[r²SCAN] amorphous Ru46W28N26 with one Ru atom replaced by Re, mean over sites (remark: a learned potential made the glass): atoms-in-molecules (AIM) charge on Re = 0.44 e, atoms-in-molecules (AIM) volume of Re = 14.6 Å3, magnetic moment per Re atom = 0 μB, nearest-neighbour distance from Re = 2.00 Å
[r²SCAN] titanium diboride [No. 191], Re atom occupying a Ti lattice site: partial charge on rhenium from Bader analysis = 0.60 e, μ(Re) = 0 μB, defect relaxation volume = -1.0 Å3, shortest Re-B interatomic distance = 2.39 Å, shortest Re-Ti interatomic distance = 3.02 Å
[r²SCAN] nickel disilicide [No. 225], Re_i migration: net Bader charge of the Re atom in the transition state = -1.08 e, local magnetic moment on Re in the transition state = 0.36 μB, transition-state relaxation volume = 24.9 Å3, minimum Re-Si distance at the transition state = 2.27 Å, minimum Re-Ni distance at the transition state = 2.58 Å
[r²SCAN] 2H-tungsten(IV) selenide, N-Re pair (N_Se–Re_W), 2H polytype, at the measured lattice, charge 0, atom: Re with 1 N at 2.03 Å and 5 Se at 2.51 to 2.53 Å, part of the defect: net Bader charge on Re in the ground state = 0.83 e
[r²SCAN] ditungsten nitride [No. 141], Re_i migration: net Bader charge of the Re atom in the transition state = -0.05 e, local magnetic moment on Re in the transition state = 0 μB, transition-state relaxation volume = 26.8 Å3, minimum Re-N distance at the transition state = 2.14 Å, minimum Re-W distance at the transition state = 2.30 Å
[r²SCAN] RuTi [No. 221], Re atom occupying a Ru lattice site: partial charge on rhenium from Bader analysis = -1.56 e, μ(Re) = 0 μB, defect relaxation volume = 1.3 Å3, shortest Re-Ti interatomic distance = 2.65 Å, shortest Re-Ru interatomic distance = 3.08 Å